Simulation summary

Q: What does ωB97M-V/SMD//B3LYP-D4 with no outer waters give for the aqueous conversion of [Pb(C6H5O2)(H2O)2]⁺ (distorted seesaw, singlet, ligand bound by 1 phenolic O and 1 phenolic OH, protonated at coordinated phenolic O) to [Pb(C6H5O2)(H2O)3]⁺ (seesaw, singlet, ligand bound by 1 phenolic O, protonated at phenolic O) (balanced by liquid water; ligand, in any protonation state: catecholate) (remark: not checked against measurements)?
A: The change in standard Gibbs free energy at 25 °C is 16.4 kJ/mol.

Q: What does LAK with a full core hole on r²SCAN geometries give for an O atom (neighbours Zn at 1.97 Å (which has 4 O), Ga at 2.02 Å (5 O), Zn at 2.10 Å (5 O), In at 2.16 Å (6 O)) in In-Ga-Zn oxide (amorphous, 1:3:6 metal atomic ratio) (defect-free, quenched sample 5, 1 eV broadening, energy scale calibrated to ZnO's measured peak) (remark: not checked against measurements; a learned potential made the glass)?
A: The O K-edge absorption cross section at the 1st of 2 peaks is 0.88 Mb and the σ_peak (O K-edge, 2nd of 2 peaks) is 0.76 Mb.

Task: estimate the r²SCAN on HSE06 geometries result for a nearest-neighbor Ga_Zr–V_O pair in m-zirconium dioxide (charge -2, spin 1/2, on the O site with 3 Zr at a mean 2.09 Å, about C1 symmetry, nucleus: Zr with 6 O at 2.11 to 2.26 Å, with the most spin) (remark: hardly checked against measurements for such a metal; the orbital term is left out, and may be large; the isotropic part lacks core polarization; in a test radical the isotropic part was over 25% off the all-electron value).
Answer: Zr-91 spin-dipolar hyperfine constant A_dip (A∥ = A_iso + 2A_dip) 10.4 MHz

Q: What does r²SCAN+rVV10//rev-vdW-DF2 give for the reaction Ru(cymene)(tmm)* → Ru(cyclo[C(CH(CH3)2)CHCHC(CH2)CHCH])(tmm)* + H* on Ru(0001) precovered with 7.5 O per nm² (1.59 nm² cell, cymene: p-cymene, tmm: trimethylenemethane) (remark: the same calculation in rev-vdW-DF2 missed its lab check on clean surfaces' barriers; the barrier may be too high, as the path starts above the reactants' lowest state; any barrier to entering the layer is left out)?
A: The transition-state energy relative to the gas-phase reactant is -1.27 eV.

Q: What does HSE give for a Ga_Cd center in ordered Mg0.75Cd0.25Te in P-43m (an ordered alloy) (remark: a charge may not be stable; this method missed its lab check on levels)?
A: The emission bandwidth at 300 K for hole capture by a center of charge 0 is 0.38 eV.

Q: What does HISS give for a Ge dangling bond (backed by two Ge and one Si) near the interface of SiO2 on relaxed Si0.25Ge0.75(001) (0.5 Å into the Si0.25Ge0.75 from interface 2, total charge 0, reaction: Ge-H → H in one of that atom's back bonds) (remark: one path at one site in one model; the products have a lower arrangement; the same calculation in HSE06 missed its lab check)?
A: The reverse barrier is 0.15 eV and the reaction energy ΔE_r (E_FS − E_IS) is 1.49 eV.

Q: What does HISS give for a near-interface Si dangling-bond defect (two Ge neighbors, one Si neighbor) in HfO2/SiO2/strained Si0.75Ge0.25(001) (lattice-matched in plane to Si) (0.6 Å into the Si0.75Ge0.25 from interface 4, the lower (001) face of Si0.75Ge0.25 against SiO2, total charge 0, reaction: Si-H + H2O → Si-OH + H2) (remark: one path at one site in one model; not checked against measurements)?
A: The forward activation energy is 1.82 eV, the reverse barrier is 1.94 eV and the reaction energy ΔE_r (E_FS − E_IS) is -0.12 eV.

Q: What does r²SCAN give for molybdenum interstitial in amorphous GeSe2 (charge 0, mean over cells) (remark: a learned potential made the glass; an electronic state is unsure)?
A: The elastic strain energy of the glass network at the migration transition state is 4.92 eV.

Task: estimate the HSE06 (partly with r²SCAN force constants) + T-matrix and Boltzmann transport result for a Se_N center in β-silicon nitride (2c (on the threefold axis) N site, charge -1, no free-carrier scattering, 1e20 defects/cm³, 300 K, relaxation-time approximation) (remark: the same calculation in r2SCAN missed its lab check on dopants that give free carriers; the defect's scattering is probably a little low; may not be converged in the phonon mesh; this method makes the pure crystal's conductivity far too high).
Answer: upper cutoff frequency for 50% of the cumulative phonon thermal conductivity 2.6 THz and phonon MFP Λ at κ_cum/κ_L = 50% 440 nm

Task: estimate the r²SCAN+rVV10 result for the etch step (*Si)3CH + F2(g) → (*Si)2CHF + *SiF (F2 breaking the C-Si back bond) on (000-1) face of 4H-SiC with one hydrogen atom bonded to every surface carbon atom (0.98 nm² cell) (remark: on the hexagonally stacked one of this polytype's two terraces).
Answer: change in zero-point energy from the separated reactants to the product 0.08 eV

Q: What does PBEsol on HSE06 geometries give for a Tc_Al center in AlN (aluminum nitride) (charge -1, spin 5/2, about C3v symmetry, nucleus: N with 4 Al at 1.89 to 1.90 Å, 3.16 Å from the atom with the most spin)?
A: The ¹⁴N isotropic hyperfine coupling constant is 2.72 MHz, the ¹⁴N anisotropic hyperfine constant b (A∥ = a + 2b) is 0.37 MHz, the ¹⁴N nuclear quadrupole coupling constant is -0.04 MHz and the local spin population from Voronoi analysis is 0.037 electrons.

Task: estimate the optB86b-vdW on r²SCAN geometries result for vacancy-assisted Ge migration in RuSi (ruthenium monosilicide) in Pm-3m (on Si's site, paired with a vacancy of Si) (remark: not checked against measurements).
Answer: E_b(solute–vacancy), with E_b > 0 for attraction 0.04 eV